gaseous Ge(OMe)2, name: dimethoxogermanium / ωB97X-D3(BJ) / ZPE 2.289 eV
gaseous InEt3, name: triethylindium / ωB97X-D3(BJ) / ZPE 5.271 eV